Simulation summary

PtTe6 (R-3), (21-31) surface
functional: r2SCAN+rVV10
vacuum work function: 4.65 eV

ScTi3C4 (R-3m), (01-18) surface
functional: DFT-r2SCAN
vacuum work function: 4.74 eV

InTa2Se4 (Pmm2), (010) surface
functional: r2SCAN+rVV10
vacuum work function: 4.10 eV

YNbRu2 (Fm-3m), (331) surface
functional: DFT-r2SCAN
vacuum work function: 3.38 eV

CsPt2Sn (Pmmn), (001) surface
functional: DFT-r2SCAN
vacuum work function: 1.93 eV

ReOs3Ir3 (P63/m), (12-31) surface
functional: DFT-r2SCAN
vacuum work function: 5.33 eV

YNi2Si2 (I4/mmm), (105) surface, non-spin-polarized
functional: DFT-r2SCAN
vacuum work function: 3.89 eV

Cu2GaO4 (I41/amd), (110) surface
functional: DFT-r2SCAN
vacuum work function: 6.22 eV

ScZrP2 (I41/amd), (100) surface
functional: DFT-r2SCAN
vacuum work function: 3.71 eV

Ir2Si (Fm-3m), (331) surface
functional: DFT-r2SCAN
vacuum work function: 5.14 eV

LaNiSi2 (Cmcm), (150) surface, non-spin-polarized
functional: DFT-r2SCAN
vacuum work function: 3.71 eV

Ca3Lu2Ge5 (Pbcm), (010) surface
functional: DFT-r2SCAN
vacuum work function: 2.31 eV